We ran r²SCAN on CaW2Si2C (space group P4/mmm) and found that its N(EF) is 0.42 per eV per atom.
When InNb6Te3Se5 (space group P-6) is calculated with r²SCAN, the N(EF) is 0.28 per eV per atom.
When RhLaSi (space group P213) is calculated with r²SCAN, the N(EF) is 0.31 per eV per atom.
When Ir4Ti3Mg (space group R-3m) is calculated with r²SCAN, the N(EF) is 0.74 per eV per atom.